DFT results

- MgLa2Rh3Ge4 (P-4m2), neutral vacancy on the Rh sublattice (5-fold site), 30-atom supercell: r2SCAN+SOC mean density of states in a window of roughly ±0.4 eV centred on EF 0.576 states/eV per atom